DFT results

| compound | symmetry | case | method | result |
|---|---|---|---|---|
| ZnCu2Ti3 | P4/mmm | fixed Sc3Cu2Zn cell | DFT-r2SCAN | N(E) within ~0.2 eV of E_F 0.722 states/eV per atom; spin polarisation near the Fermi level 9.28 %; largest atomic spin magnetic moment 0.830 μ_B |
| In2Ga2N3As | Cm | - | TPSS | N(E) within ~0.2 eV of E_F 0.113 states/eV per atom |